Task: estimate the HSE06//r2SCAN+rVV10 result for initially bare hexagonal La2O3(0001), after adsorbing 3.3 HF per nm² (1.20 nm² cell) (remark: a rebuilt layer, which a real surface needn't reach).
Answer: E$_{VBM}$ − E$_{vac}$ for the upper half of the slab -5.12 eV and LUMO level of the upper half of the slab relative to vacuum -0.92 eV

Q: What does HSE06//r2SCAN+rVV10 give for initially bare tetragonal SrTiO3(001), SrO-ended, after replacing 2.5 O per nm² by 2 Cl each (1.21 nm² cell) (remark: a rebuilt layer, which a real surface needn't reach)?
A: The E$_{VBM}$ − E$_{vac}$ for the upper half of the slab is -7.58 eV and the LUMO level of the upper half of the slab relative to vacuum is -3.82 eV.

Q: What does r2SCAN+rVV10 give for initially clean, unterminated 4H-SiC(11$\bar{2}$0) after adsorbing 3.7 nm⁻² of S (periodic surface cell, 1.07 nm² in area) (remark: this method missed its lab check on level shifts)?
A: The E$_{VBM}$ − E$_{vac}$ for the upper half of the slab is -5.61 eV and the LUMO level of the upper half of the slab relative to vacuum is -3.95 eV.

Task: estimate the r2SCAN+rVV10 result for the (0001) surface of β-Si$_{3}$N$_{4}$ bearing 6.0 OH and 6.0 NH per nm², after 4.0 OH per nm² were replaced by Br (periodic surface cell, 1.50 nm² in area) (remark: the starting surface has a lower form).
Answer: E$_{VBM}$ − E$_{vac}$ for the upper half of the slab -6.45 eV and LUMO level of the upper half of the slab relative to vacuum -1.34 eV

Q: What does HSE06//r2SCAN+rVV10 give for initially unpassivated InP(110) with oxygen adsorbed to an areal density of 16.3 atoms/nm² (periodic surface cell, 1.47 nm² in area) (remark: a rebuilt layer, which a real surface needn't reach; r2SCAN+rVV10 missed its lab check on level shifts)?
A: The E$_{VBM}$ − E$_{vac}$ for the upper half of the slab is -7.31 eV and the LUMO level of the upper half of the slab relative to vacuum is -5.14 eV.

Task: estimate the HSE06//r2SCAN+rVV10 result for GeO$_{2}$(110) (rutile, initially clean) + 2.8 HBr(ads) per nm² (periodic surface cell, 1.07 nm² in area) (remark: sensitive to the slab's thickness).
Answer: E$_{VBM}$ − E$_{vac}$ for the upper half of the slab -8.35 eV and LUMO level of the upper half of the slab relative to vacuum -4.60 eV

Task: estimate the HSE06//r2SCAN+rVV10 result for the initially clean α-Al$_{2}$O$_{3}$(1$\bar{1}$02) surface after adsorption of 6.6 HBr molecules per nm² (periodic surface cell, 1.22 nm² in area) (remark: a rebuilt layer, which a real surface needn't reach).
Answer: E$_{VBM}$ − E$_{vac}$ for the upper half of the slab -7.75 eV and LUMO level of the upper half of the slab relative to vacuum -2.28 eV

Task: estimate the r2SCAN+rVV10 result for initially bare diamond(100), with symmetric dimers (2×1), after adsorbing 7.9 HCl per nm² (periodic surface cell, 1.01 nm² in area) (remark: r2SCAN+rVV10's magnetism here may be an artefact; this method missed its lab check on level shifts).
Answer: E$_{VBM}$ − E$_{vac}$ for the upper half of the slab -6.58 eV and LUMO level of the upper half of the slab relative to vacuum -1.57 eV

Q: What does HSE06//r2SCAN+rVV10 give for initially unpassivated GaAs(110) with fluorine adsorbed to an areal density of 8.9 atoms/nm² (periodic surface cell, 1.35 nm² in area) (remark: a rebuilt layer, which a real surface needn't reach; r2SCAN+rVV10 missed its lab check on level shifts)?
A: The E$_{VBM}$ − E$_{vac}$ for the upper half of the slab is -6.75 eV and the LUMO level of the upper half of the slab relative to vacuum is -5.03 eV.

Q: What does r2SCAN+rVV10 give for initially bare wurtzite ZnO(10$\bar{1}$0) after substituting 2 Cl for each of 1.5 O per nm² (periodic surface cell, 1.34 nm² in area)?
A: The E$_{VBM}$ − E$_{vac}$ for the upper half of the slab is -6.64 eV and the LUMO level of the upper half of the slab relative to vacuum is -5.15 eV.

Q: What does r2SCAN+rVV10 give for rearranged bare monoclinic ZrO$_{2}$(001) after adsorption of 5.6 HCl/nm² (periodic surface cell, 1.07 nm² in area) (remark: a rebuilt layer, which a real surface needn't reach)?
A: The E$_{VBM}$ − E$_{vac}$ for the upper half of the slab is -7.50 eV and the LUMO level of the upper half of the slab relative to vacuum is -3.65 eV.

Q: What does r2SCAN+rVV10 give for fluorinated m-HfO$_{2}$(001) [7.6 bridging F nm⁻², 1.9 O nm⁻² → 2 F each] (periodic surface cell, 1.05 nm² in area) (remark: a rebuilt layer, which a real surface needn't reach; the starting surface has a lower form)?
A: The E$_{VBM}$ − E$_{vac}$ for the upper half of the slab is -8.81 eV and the LUMO level of the upper half of the slab relative to vacuum is -3.89 eV.